First-principles data

Mn3HgSe2Te2 (P3m1) by MS2 (remark: not the ground state; doubtful: it includes the strain energy of another functional's geometry) => energy of formation -0.33 eV/atom
ZrV (P4/nmm) by r²SCAN => resistivity times mean free path, ρλ (in the basal plane) 8.979 10⁻¹⁶ Ω m², resistivity times mean free path, ρλ (along c) 23.16 10⁻¹⁶ Ω m²